At the G0W0@ωB97X-D3(BJ)//ωB97X-D3(BJ) level, gaseous Ir(acac)(cod) (name: (acetylacetonato)(1,5-cyclooctadiene)iridium) (remark: not checked against measurements) shows an electron binding energy of occupied level 37, numbered downward from the highest with degenerate levels taken together of 31.4 eV.